Calculated properties

r²SCAN with half a core hole gives an O atom (neighbours Ga at 1.90 Å (which has 4 O), Zn at 1.97 Å (4 O), In at 2.24 Å (5 O), In at 2.28 Å (6 O)) in amorphous InGaZnO4 (cooled at 270 K/ps) (defect-free, quenched sample 8, 1 eV broadening, energy scale calibrated to ZnO's measured peak) (remark: such values missed their lab check; a learned potential made the glass) an oxygen K-edge photoabsorption onset (defined by σ reaching 0.25 Mb) of 532.43 eV, a center of gravity of the O K-edge absorption from 528 to 548 eV of 538.47 eV, an energy position of peak 1 of 3 in the O K-edge X-ray absorption near-edge structure of 534.9 eV, an E_peak (O K-edge XAS, 2nd of 3 peaks) of 537.0 eV and an O K-edge XANES peak position (peak 3 of 3) of 540.8 eV. LAK with a full core hole on r²SCAN geometries predicts that an O atom (neighbours Ga at 1.84 Å (which has 4 O), Ga at 1.98 Å (5 O), Ga at 2.00 Å (5 O)) in amorphous oxide of Ga and Zn in the atomic ratio 5:1 (defect-free, quenched sample 5, 1 eV broadening, energy scale calibrated to ZnO's measured peak) (remark: such values missed their lab check; a learned potential made the glass) has an oxygen K-edge photoabsorption onset (defined by σ reaching 0.25 Mb) of 532.45 eV, a center of gravity of the O K-edge absorption from 528 to 548 eV of 538.68 eV, an energy position of peak 1 of 2 in the O K-edge X-ray absorption near-edge structure of 534.0 eV and an E_peak (O K-edge XAS, 2nd of 2 peaks) of 542.2 eV. r²SCAN with a full core hole predicts that an O atom (neighbours In at 2.00 Å (which has 4 O), In at 2.08 Å (5 O), In at 2.11 Å (5 O)) in amorphous oxide of In and Zn in the atomic ratio 2:1 (defect-free, quenched sample 7, 1 eV broadening, energy scale calibrated to ZnO's measured peak) (remark: such values missed their lab check; a learned potential made the glass) has an oxygen K-edge photoabsorption onset (defined by σ reaching 0.25 Mb) of 530.81 eV, a center of gravity of the O K-edge absorption from 528 to 548 eV of 538.31 eV and an oxygen K-shell absorption peak energy Ep (only peak) of 536.5 eV. r²SCAN with a full core hole predicts that an O atom (neighbours Ga at 1.84 Å (which has 5 O), In at 2.03 Å (5 O), In at 2.15 Å (6 O)) in amorphous In-Ga-Zn-O (In:Ga:Zn = 3:2:1) (defect-free, quenched sample 4, 1 eV broadening, energy scale calibrated to ZnO's measured peak) (remark: such values missed their lab check; a learned potential made the glass) has an oxygen K-edge photoabsorption onset (defined by σ reaching 0.25 Mb) of 532.13 eV, a center of gravity of the O K-edge absorption from 528 to 548 eV of 538.43 eV, an energy position of peak 1 of 2 in the O K-edge X-ray absorption near-edge structure of 533.9 eV and an E_peak (O K-edge XAS, 2nd of 2 peaks) of 536.8 eV. r²SCAN with a full core hole gives an O atom (neighbours Ga at 1.83 Å (which has 5 O), In at 2.03 Å (5 O), In at 2.14 Å (5 O)) in amorphous oxide of In and Ga in the atomic ratio 2:1 (defect-free, quenched sample 4, 1 eV broadening, energy scale calibrated to ZnO's measured peak) (remark: such values missed their lab check; a learned potential made the glass) an oxygen K-edge photoabsorption onset (defined by σ reaching 0.25 Mb) of 532.03 eV, a center of gravity of the O K-edge absorption from 528 to 548 eV of 538.60 eV, an energy position of peak 1 of 4 in the O K-edge X-ray absorption near-edge structure of 534.4 eV, an E_peak (O K-edge XAS, 2nd of 4 peaks) of 537.1 eV, an O K-edge XANES peak position (peak 3 of 4) of 540.5 eV and an O K-edge NEXAFS peak position (4th of 4) of 547.1 eV. r²SCAN with half a core hole gives an O atom (neighbours Ga at 1.82 Å (which has 4 O), Ga at 1.85 Å (4 O)) in amorphous In-Ga-Zn-O (In:Ga:Zn = 1:4:1) (defect-free, quenched sample 6, 1 eV broadening, energy scale calibrated to ZnO's measured peak) (remark: such values missed their lab check; a learned potential made the glass) an oxygen K-edge photoabsorption onset (defined by σ reaching 0.25 Mb) of 532.48 eV, a center of gravity of the O K-edge absorption from 528 to 548 eV of 538.60 eV, an energy position of peak 1 of 2 in the O K-edge X-ray absorption near-edge structure of 535.3 eV and an E_peak (O K-edge XAS, 2nd of 2 peaks) of 542.9 eV. r²SCAN with half a core hole predicts that an O atom (neighbours Zn at 2.04 Å (which has 5 O), In at 2.11 Å (6 O), In at 2.18 Å (3 O), In at 2.23 Å (6 O); 3.4 Å from the defect) at an O vacancy (charge 0; the missing O was bonded to 2 In and 2 Zn; nearest metals In at 1.4 Å, Zn at 1.7 Å, In at 2.6 Å, Zn at 2.7 Å and Zn at 3.0 Å) in amorphous oxide of In and Zn in the atomic ratio 1:1 (1 eV broadening, energy scale calibrated to ZnO's measured peak) (remark: such values missed their lab check; a learned potential made the glass; it may ionize in a larger cell) has an oxygen K-edge photoabsorption onset (defined by σ reaching 0.25 Mb) of 531.56 eV, a center of gravity of the O K-edge absorption from 528 to 548 eV of 538.63 eV, an energy position of peak 1 of 2 in the O K-edge X-ray absorption near-edge structure of 533.9 eV and an E_peak (O K-edge XAS, 2nd of 2 peaks) of 538.9 eV. r²SCAN with a full core hole gives an O atom (neighbours In at 2.09 Å (which has 5 O), In at 2.18 Å (6 O), In at 2.22 Å (6 O), In at 2.27 Å (6 O)) in amorphous In2O3 (defect-free, quenched sample 7, 1 eV broadening, energy scale calibrated to ZnO's measured peak) (remark: such values missed their lab check; a learned potential made the glass) an oxygen K-edge photoabsorption onset (defined by σ reaching 0.25 Mb) of 531.75 eV, a center of gravity of the O K-edge absorption from 528 to 548 eV of 537.88 eV, an energy position of peak 1 of 3 in the O K-edge X-ray absorption near-edge structure of 533.4 eV, an E_peak (O K-edge XAS, 2nd of 3 peaks) of 536.9 eV and an O K-edge XANES peak position (peak 3 of 3) of 538.5 eV. LAK with a full core hole on r²SCAN geometries predicts that the mean spectrum of 8 random O atoms in amorphous In-Ga-Zn-O (In:Ga:Zn = 5:1:6) (defect-free, quenched sample 6, 1 eV broadening, energy scale calibrated to ZnO's measured peak) (remark: such values missed their lab check; a learned potential made the glass) has an oxygen K-edge photoabsorption onset (defined by σ reaching 0.25 Mb) of 531.71 eV, a center of gravity of the O K-edge absorption from 528 to 548 eV of 538.36 eV and an oxygen K-shell absorption peak energy Ep (only peak) of 534.0 eV. LAK with a full core hole on r²SCAN geometries gives an O atom (neighbours Ga at 1.81 Å (which has 5 O), Ga at 1.83 Å (5 O), In at 2.09 Å (6 O)) in amorphous In-Ga-Zn-O (In:Ga:Zn = 2:3:1) (defect-free, quenched sample 6, 1 eV broadening, energy scale calibrated to ZnO's measured peak) (remark: such values missed their lab check; a learned potential made the glass) an oxygen K-edge photoabsorption onset (defined by σ reaching 0.25 Mb) of 532.33 eV, a center of gravity of the O K-edge absorption from 528 to 548 eV of 539.30 eV, an energy position of peak 1 of 4 in the O K-edge X-ray absorption near-edge structure of 534.1 eV, an E_peak (O K-edge XAS, 2nd of 4 peaks) of 536.9 eV, an O K-edge XANES peak position (peak 3 of 4) of 539.1 eV and an O K-edge NEXAFS peak position (4th of 4) of 541.7 eV. r²SCAN with half a core hole gives an O atom (neighbours Ga at 1.88 Å (which has 4 O), Ga at 1.91 Å (4 O), In at 2.14 Å (5 O)) in amorphous oxide of In and Ga in the atomic ratio 1:5 (defect-free, quenched sample 8, 1 eV broadening, energy scale calibrated to ZnO's measured peak) (remark: such values missed their lab check; a learned potential made the glass) an oxygen K-edge photoabsorption onset (defined by σ reaching 0.25 Mb) of 532.51 eV, a center of gravity of the O K-edge absorption from 528 to 548 eV of 538.80 eV, an energy position of peak 1 of 2 in the O K-edge X-ray absorption near-edge structure of 534.9 eV and an E_peak (O K-edge XAS, 2nd of 2 peaks) of 538.2 eV. r²SCAN with half a core hole predicts that a random O atom in amorphous In-Ga-Zn-O (In:Ga:Zn = 4:2:3) (defect-free) (remark: such values missed their lab check; a learned potential made the glass) has an average O K-edge NEXAFS onset energy (4 sites each bonded to 2 In and 1 Zn, 0.25 Mb cross-section criterion, 1 eV broadening, aligned using the experimental ZnO peak) of 531.30 eV, an average O K-edge NEXAFS onset energy (3 sites each bonded to 2 In and 2 Zn, 0.25 Mb cross-section criterion, 1 eV broadening, aligned using the experimental ZnO peak) of 531.50 eV, an average O K-edge NEXAFS onset energy (5 sites each bonded to 3 In and 1 Zn, 0.25 Mb cross-section criterion, 1 eV broadening, aligned using the experimental ZnO peak) of 531.41 eV, an average O K-edge NEXAFS onset energy (7 sites each bonded to 1 In and 2 Ga, 0.25 Mb cross-section criterion, 1 eV broadening, aligned using the experimental ZnO peak) of 532.40 eV, a site-averaged O K-edge XANES onset energy (9 sites with 1 In, 1 Ga, and 1 Zn nearest neighbors, 0.25 Mb cross-section criterion, 1 eV broadening, energy scale aligned with the measured ZnO peak) of 531.74 eV and an O K-edge XAS centroid (528–548 eV, 1 eV broadening, calibrated to the measured ZnO peak, averaged over 48 sites) of 538.78 eV. r²SCAN with a full core hole predicts that an O atom (neighbours Zn at 2.00 Å (which has 4 O), In at 2.09 Å (5 O), In at 2.21 Å (6 O), Zn at 2.33 Å (5 O)) in amorphous oxide of In and Zn in the atomic ratio 1:2 (defect-free, quenched sample 1, 1 eV broadening, energy scale calibrated to ZnO's measured peak) (remark: such values missed their lab check; a learned potential made the glass) has an oxygen K-edge photoabsorption onset (defined by σ reaching 0.25 Mb) of 531.35 eV, a center of gravity of the O K-edge absorption from 528 to 548 eV of 538.34 eV, an energy position of peak 1 of 4 in the O K-edge X-ray absorption near-edge structure of 533.2 eV, an E_peak (O K-edge XAS, 2nd of 4 peaks) of 537.5 eV, an O K-edge XANES peak position (peak 3 of 4) of 539.9 eV and an O K-edge NEXAFS peak position (4th of 4) of 545.9 eV. r²SCAN with a full core hole predicts that a hydroxyl's O at interstitial H (charge +1) in amorphous oxide of Ga and Zn in the atomic ratio 2:1 (remark: such values missed their lab check; a learned potential made the glass; some sites include a lasting rearrangement of the glass) has an O K-edge XAS onset energy averaged over 32 sites (at a cross section of 0.25 Mb, broadened by 1 eV, aligned to the experimental ZnO peak) of 533.97 eV, a lowest site-resolved O K-edge NEXAFS onset (32 sites, threshold of 0.25 Mb, spectra broadened by 1 eV and calibrated to the experimental peak of ZnO) of 533.21 eV, a maximum O K-edge absorption onset over 32 sites (cross-section threshold 0.25 Mb, 1 eV broadening, calibrated to the measured ZnO peak) of 534.69 eV, a 1σ scatter of the O K-edge XAS onset over 32 sites of 0.35 eV, a 12-site average of the K-shell photoabsorption threshold Eth of O in 2-fold Ga coordination (0.25 Mb crossing, 1 eV smearing, calibrated to the experimental ZnO peak position) of 534.04 eV and an average O K-edge NEXAFS onset energy (10 sites each bonded to 1 Ga and 1 Zn, 0.25 Mb cross-section criterion, 1 eV broadening, aligned using the experimental ZnO peak) of 533.82 eV. r²SCAN with half a core hole predicts that an O atom (of a hydroxyl; neighbours Ga at 1.85 Å (which has 4 O), In at 2.16 Å (5 O); H at 0.990 Å; 0.99 Å from the defect) at interstitial H (charge +1; as a hydroxyl; nearest metals Ga at 2.4 Å, Ga at 2.6 Å, In at 2.8 Å, Zn at 3.1 Å and In at 3.3 Å) in amorphous In-Ga-Zn-O (In:Ga:Zn = 1:1:2) (1 eV broadening, energy scale calibrated to ZnO's measured peak) (remark: such values missed their lab check; a learned potential made the glass) has an oxygen K-edge photoabsorption onset (defined by σ reaching 0.25 Mb) of 533.82 eV, a center of gravity of the O K-edge absorption from 528 to 548 eV of 540.23 eV, an energy position of peak 1 of 3 in the O K-edge X-ray absorption near-edge structure of 535.9 eV, an E_peak (O K-edge XAS, 2nd of 3 peaks) of 539.7 eV and an O K-edge XANES peak position (peak 3 of 3) of 541.2 eV. r²SCAN with half a core hole predicts that an O atom (neighbours Ga at 1.90 Å (which has 4 O), In at 2.11 Å (5 O), In at 2.22 Å (6 O), Ga at 2.34 Å (6 O)) in amorphous In-Ga oxide (In:Ga = 1:1) (defect-free, quenched sample 6, 1 eV broadening, energy scale calibrated to ZnO's measured peak) (remark: such values missed their lab check; a learned potential made the glass) has an oxygen K-edge photoabsorption onset (defined by σ reaching 0.25 Mb) of 531.75 eV, a center of gravity of the O K-edge absorption from 528 to 548 eV of 538.69 eV, an energy position of peak 1 of 4 in the O K-edge X-ray absorption near-edge structure of 534.2 eV, an E_peak (O K-edge XAS, 2nd of 4 peaks) of 537.1 eV, an O K-edge XANES peak position (peak 3 of 4) of 540.3 eV and an O K-edge NEXAFS peak position (4th of 4) of 542.8 eV. r²SCAN with half a core hole predicts that an O atom (neighbours Ga at 1.84 Å (which has 4 O), Zn at 2.00 Å (4 O), In at 2.14 Å (6 O), In at 2.36 Å (6 O)) in amorphous In-Ga-Zn-O (In:Ga:Zn = 2:1:3) (defect-free, quenched sample 5, 1 eV broadening, energy scale calibrated to ZnO's measured peak) (remark: such values missed their lab check; a learned potential made the glass) has an oxygen K-edge photoabsorption onset (defined by σ reaching 0.25 Mb) of 532.19 eV, a center of gravity of the O K-edge absorption from 528 to 548 eV of 538.70 eV, an energy position of peak 1 of 3 in the O K-edge X-ray absorption near-edge structure of 534.2 eV, an E_peak (O K-edge XAS, 2nd of 3 peaks) of 537.6 eV and an O K-edge XANES peak position (peak 3 of 3) of 540.8 eV. r²SCAN with a full core hole predicts that an O atom (neighbours Ga at 1.86 Å (which has 4 O), Ga at 1.90 Å (5 O), In at 2.07 Å (5 O); 3.8 Å from the defect) at an O vacancy (charge 0; the missing O was bonded to 1 In and 2 Ga; nearest metals Ga at 1.7 Å, In at 1.8 Å, Ga at 2.4 Å, Ga at 3.4 Å and Ga at 3.4 Å) in amorphous In-Ga oxide (In:Ga = 1:2) (1 eV broadening, energy scale calibrated to ZnO's measured peak) (remark: such values missed their lab check; a learned potential made the glass; it may ionize in a larger cell) has an oxygen K-edge photoabsorption onset (defined by σ reaching 0.25 Mb) of 532.68 eV, a center of gravity of the O K-edge absorption from 528 to 548 eV of 538.88 eV and an oxygen K-shell absorption peak energy Ep (only peak) of 536.4 eV. r²SCAN with a full core hole gives an O atom (neighbours Ga at 1.83 Å (which has 4 O), Zn at 1.91 Å (4 O), Zn at 1.94 Å (4 O)) in amorphous oxide of Ga and Zn in the atomic ratio 1:5 (defect-free, quenched sample 5, 1 eV broadening, energy scale calibrated to ZnO's measured peak) (remark: such values missed their lab check; a learned potential made the glass) an oxygen K-edge photoabsorption onset (defined by σ reaching 0.25 Mb) of 531.96 eV, a center of gravity of the O K-edge absorption from 528 to 548 eV of 538.75 eV, an energy position of peak 1 of 3 in the O K-edge X-ray absorption near-edge structure of 533.7 eV, an E_peak (O K-edge XAS, 2nd of 3 peaks) of 537.4 eV and an O K-edge XANES peak position (peak 3 of 3) of 543.0 eV. r²SCAN with half a core hole predicts that an O atom (neighbours Ga at 1.87 Å (which has 4 O), Zn at 1.96 Å (4 O), Zn at 2.03 Å (4 O), Zn at 2.12 Å (4 O); 2.69 Å from the defect) at an O vacancy (charge +2; the missing O was bonded to 1 Ga and 2 Zn; nearest metals Zn at 2.3 Å, Zn at 2.6 Å, Ga at 2.9 Å, Zn at 3.1 Å and Zn at 3.1 Å) in amorphous oxide of Ga and Zn in the atomic ratio 1:2 (1 eV broadening, energy scale calibrated to ZnO's measured peak) (remark: such values missed their lab check; a learned potential made the glass) has an oxygen K-edge photoabsorption onset (defined by σ reaching 0.25 Mb) of 532.70 eV, a center of gravity of the O K-edge absorption from 528 to 548 eV of 538.82 eV and an oxygen K-shell absorption peak energy Ep (only peak) of 536.9 eV. r²SCAN with half a core hole gives an O atom (neighbours Ga at 1.85 Å (which has 4 O), Ga at 1.92 Å (5 O), In at 2.06 Å (4 O)) in amorphous In-Ga-Zn oxide (In:Ga:Zn = 1:2:1) (defect-free, quenched sample 6, 1 eV broadening, energy scale calibrated to ZnO's measured peak) (remark: such values missed their lab check; a learned potential made the glass) an oxygen K-edge photoabsorption onset (defined by σ reaching 0.25 Mb) of 532.54 eV, a center of gravity of the O K-edge absorption from 528 to 548 eV of 539.17 eV, an energy position of peak 1 of 4 in the O K-edge X-ray absorption near-edge structure of 534.8 eV, an E_peak (O K-edge XAS, 2nd of 4 peaks) of 537.3 eV, an O K-edge XANES peak position (peak 3 of 4) of 540.6 eV and an O K-edge NEXAFS peak position (4th of 4) of 545.0 eV. r²SCAN with a full core hole predicts that an O atom (neighbours Ga at 1.89 Å (which has 5 O), Zn at 1.99 Å (4 O), Zn at 1.99 Å (4 O), Zn at 2.00 Å (4 O)) in amorphous In-Ga-Zn-O (In:Ga:Zn = 1:3:2) (defect-free, quenched sample 8, 1 eV broadening, energy scale calibrated to ZnO's measured peak) (remark: such values missed their lab check; a learned potential made the glass) has an oxygen K-edge photoabsorption onset (defined by σ reaching 0.25 Mb) of 532.64 eV, a center of gravity of the O K-edge absorption from 528 to 548 eV of 538.86 eV and an oxygen K-shell absorption peak energy Ep (only peak) of 538.7 eV. LAK with a full core hole on r²SCAN geometries gives an O atom (neighbours Ga at 1.90 Å (which has 4 O), Ga at 1.91 Å (4 O), Zn at 1.95 Å (4 O), Zn at 2.27 Å (4 O); 1.59 Å from the defect) at an O vacancy (charge +2; the missing O was bonded to 1 In, 1 Ga and 2 Zn; nearest metals Zn at 2.1 Å, Zn at 2.3 Å, Ga at 2.3 Å, In at 2.6 Å and Ga at 2.9 Å) in amorphous In-Ga-Zn-O (In:Ga:Zn = 1:1:4) (1 eV broadening, energy scale calibrated to ZnO's measured peak) (remark: such values missed their lab check; a learned potential made the glass) an oxygen K-edge photoabsorption onset (defined by σ reaching 0.25 Mb) of 532.86 eV, a center of gravity of the O K-edge absorption from 528 to 548 eV of 538.61 eV, an energy position of peak 1 of 3 in the O K-edge X-ray absorption near-edge structure of 536.0 eV, an E_peak (O K-edge XAS, 2nd of 3 peaks) of 538.1 eV and an O K-edge XANES peak position (peak 3 of 3) of 545.0 eV. r²SCAN with a full core hole predicts that an O atom (of a hydroxyl; neighbours In at 2.15 Å (which has 5 O), In at 2.23 Å (5 O), In at 2.44 Å (6 O); H at 0.983 Å; 0.98 Å from the defect) at interstitial H (charge +1; as a hydroxyl; nearest metals In at 2.6 Å, In at 2.8 Å, In at 2.9 Å, In at 2.9 Å and In at 3.1 Å) in amorphous oxide of In and Zn in the atomic ratio 5:1 (1 eV broadening, energy scale calibrated to ZnO's measured peak) (remark: such values missed their lab check; a learned potential made the glass) has an oxygen K-edge photoabsorption onset (defined by σ reaching 0.25 Mb) of 533.26 eV, a center of gravity of the O K-edge absorption from 528 to 548 eV of 539.28 eV, an energy position of peak 1 of 3 in the O K-edge X-ray absorption near-edge structure of 535.6 eV, an E_peak (O K-edge XAS, 2nd of 3 peaks) of 538.7 eV and an O K-edge XANES peak position (peak 3 of 3) of 546.1 eV.